When a neutral copper monovacancy (16-fold site) in AuBe5-type Cu5Lu (24-atom simulation cell, Cu-rich chemical potentials) is calculated with PBE, the E_form is 1.1 eV. We ran PBE on a neutral N vacancy (site 3 of 6) in W3Mo5N8 (space group Cm) (32-atom cell, from the pure elements) and found that its E_form is 1.6 eV. When a neutral phosphorus monovacancy (site 1 of 2) in YLaP2O8 (space group I-4m2, tetragonal) (36-atom supercell, referenced to the pure elements) is calculated with PBE (remark: doubtful: it includes the strain energy of another functional's geometry), the E_form is 11.7 eV. We ran PBE on a neutral P vacancy (next to 2 Al and 2 Ga) in Ga4AlP3As2 (space group Cm) (30-atom cell, from the pure elements) and found that its E_form is 3.7 eV. When the neutral lithium self-interstitial in Li2ClBr (space group P3m1, trigonal) (36-atom supercell, referenced to the pure elements) is calculated with PBE (remark: doubtful: it includes the strain energy of another functional's geometry), the E_form is 2.0 eV. When a neutral N vacancy (site 5 of 6) in Sn2Ge3SiN8 (space group Cm) (28-atom cell, from the pure elements) is calculated with optB88-vdW (remark: doubtful: it includes the strain energy of another functional's geometry), the E_form is 1.9 eV. When the neutral selenium self-interstitial in Zn3MgS2Se2 (space group P3m1, trigonal) (32-atom supercell, referenced to the pure elements) is calculated with PBE, the E_form is 2.0 eV. We ran LDA on neutral boron on the aluminum site (site 2 of 3) in Al3B5N8 (space group Cm, monoclinic) (32-atom supercell, referenced to the pure elements) (remark: doubtful: it includes the strain energy of another functional's geometry) and found that its E_form is 0.1 eV. We ran MACE-MPA-0+D3(BJ) (machine-learned potential) on a neutral selenium monovacancy in Hf3S5Se (space group P3m1, trigonal) (36-atom supercell, referenced to the pure elements) and found that its E_form is 3.1 eV. We ran PBEsol on the neutral nitrogen self-interstitial in rock-salt zirconium(III) nitride (32-atom simulation cell, Zr-rich chemical potentials) and found that its E_form is 7.0 eV. We ran vdW-DF-C09 on a neutral selenium monovacancy (site 4 of 4) in SnGe3Se4 (space group Pm, monoclinic) (32-atom supercell, referenced to the pure elements) (remark: doubtful: it includes the strain energy of another functional's geometry) and found that its E_form is 2.4 eV. We ran LAK on a neutral tantalum monovacancy in Nb2TaN3 (space group P-6m2, hexagonal) (24-atom supercell, referenced to the pure elements) (remark: doubtful: it includes the strain energy of another functional's geometry) and found that its E_form is 3.4 eV. When neutral aluminum on the gallium site in GaAlN2 (space group P3m1, trigonal) (36-atom supercell, referenced to the pure elements) is calculated with PET-OMat-S (machine-learned potential), the E_form is -1.9 eV. We ran PBE on a neutral phosphorus monovacancy in Al2PSb (space group R3m, rhombohedral) (28-atom supercell, referenced to the pure elements) (remark: doubtful) and found that its E_form is 3.4 eV. We ran PET-MAD-S 1.6 (machine-learned potential) on a neutral Sb vacancy in CuPt-ordered Ga2AsSb (space group R3m) (52-atom cell, from the pure elements) and found that its E_form is 2.7 eV. We ran PBEsol on a neutral Li-on-Mg antisite in Li3Mg2 (space group P-1) (35-atom cell, Li-rich) (remark: doubtful: it includes the strain energy of another functional's geometry) and found that its E_form is -0.1 eV. When a neutral tellurium monovacancy (site 4 of 5) in Sb4SeTe5 (space group P1, triclinic) (30-atom supercell, referenced to the pure elements) is calculated with PET-OMat-S+D3(BJ) (machine-learned potential), the E_form is 1.5 eV. When a neutral nitrogen interstitial in delta-titanium(II) hydride (space group Fm-3m, cubic) (48-atom simulation cell, H-rich chemical potentials) is calculated with LDA (remark: doubtful: it includes the strain energy of another functional's geometry), the E_form is -1.1 eV. We ran PET-OMat-S (machine-learned potential) on a neutral sulfur monovacancy (site 4 of 6) in MoWTaS6 (space group Cm, monoclinic) (27-atom supercell, referenced to the pure elements) (remark: doubtful: it includes the strain energy of another functional's geometry) and found that its E_form is 3.1 eV. We ran MACE-MPA-0 (machine-learned potential) on a neutral Hg vacancy in LiHg (space group R-3m) (32-atom cell, Li-rich) (remark: doubtful: it relaxed to a cell whose proportions differ from the given one's by over 8%) and found that its E_form is 0.1 eV. When a neutral zirconium monovacancy in zirconium titanate (ZrTiO4) (space group I41/a, tetragonal) (24-atom supercell, referenced to the pure elements) is calculated with MACE-MPA-0+D3(BJ) (machine-learned potential), the E_form is 15.7 eV. When a neutral phosphorus monovacancy (site 1 of 2) in Al6P5N (space group P31m, trigonal) (36-atom supercell, referenced to the pure elements) is calculated with r2SCAN (remark: doubtful), the E_form is 4.2 eV. We ran PET-OMat-S+D3(BJ) (machine-learned potential) on a neutral Cl-on-Br antisite in VBrCl (space group Cm) (36-atom cell, from the pure elements) (remark: doubtful: it relaxed to a cell whose proportions differ from the given one's by over 8%) and found that its E_form is -0.5 eV. We ran PBEsol on a neutral lithium monovacancy (site 2 of 2) in NbTaLi2O6 (space group R3, rhombohedral) (40-atom supercell, referenced to the pure elements) and found that its E_form is 5.2 eV.